First-principles data

mBEEF gives As$_4$BeMgSi$_2$ (space group I$\bar{4}$, tetragonal) (-1% biaxial strain in the (001) plane) a harmonic mean of the directional hole effective masses of 0.304 mₑ, an E$_{strain}$ of 1.672 meV/atom and an average in-plane stress (σ$_{xx}$ + σ$_{yy}$)/2 (tensile > 0) of -1.256 GPa.
r2SCAN meta-GGA predicts that BaRb$_2$Se$_4$Sn$_2$ (space group C2/m, monoclinic) (remark: doubtful) has a harmonic mean of the directional hole effective masses of 0.683 mₑ.
DFT (PBEsol) gives ordered AgZnAl$_{0.5}$Ga$_{0.5}$Se$_3$ (space group P1, triclinic) (-4.5% uniaxial strain along [010]) (remark: doubtful: the gap is so narrow that the bands may be inverted) a harmonic mean of the directional hole effective masses of 0.775 mₑ.
r2SCAN meta-GGA gives Cs$_2$Cu$_2$Te$_4$Zr (space group C222, orthorhombic) a harmonic mean of the directional hole effective masses of 0.922 mₑ.